According to r2SCAN+rVV10, AlHg2CuTe4 in I-4, #82 has a G of 19 GPa and a Young's modulus E of 51 GPa.

According to DFT-r2SCAN, Ga4Hf12Y6N9 in C2/m, #12 has a G of 104 GPa and a Young's modulus E of 256 GPa.

At the DFT-r2SCAN level, CuK3F6 in P21/c, #14 shows a G of 15 GPa and a Young's modulus E of 40 GPa.

According to DFT-r2SCAN, NiPSe in Pbca, #61 has a G of 57 GPa and a Young's modulus E of 146 GPa.

At the r2SCAN+rVV10 level, In2Zr2Si3Te in Cmcm, #63 shows a G of 46 GPa and a Young's modulus E of 115 GPa.

At the r2SCAN+U level, Mo9Al10FeO30 in P1, #1 shows a G of 64 GPa and a Young's modulus E of 165 GPa.

At the DFT-r2SCAN level, GaCrO4 in C2/m shows a G of 29 GPa and a Young's modulus E of 76 GPa.

According to r2SCAN+rVV10, Ga6VTi in P4/mmm, #123 has a G of 93 GPa and a Young's modulus E of 224 GPa.

According to DFT-r2SCAN, Cu8Sm3KSi8 in P4/mmm, #123 has a G of 66 GPa and a Young's modulus E of 163 GPa.

According to DFT-r2SCAN, tetragonal Fe8Sr8O23 has a G of 88 GPa and a Young's modulus E of 224 GPa.

At the r2SCAN+U level, TiMn2NiO6 in R-3, #148 shows a G of 85 GPa and a Young's modulus E of 222 GPa.

At the DFT-r2SCAN level, Zn2PtNi5 in I4/mmm, #139 shows a G of 78 GPa and a Young's modulus E of 207 GPa.

According to r2SCAN+U, K3Ni2IO9 in P63/mmc has a G of 16 GPa and a Young's modulus E of 42 GPa.

At the DFT-r2SCAN level, TaNbSn in P4/nmm shows a G of 65 GPa and a Young's modulus E of 171 GPa.

At the DFT-r2SCAN level, Tc12Re12ZrGe4 in I-43m, #217 shows a G of 59 GPa and a Young's modulus E of 166 GPa.

At the DFT-r2SCAN level, Zn6Er3Si2 in R-3m, #166 shows a G of 53 GPa and a Young's modulus E of 132 GPa.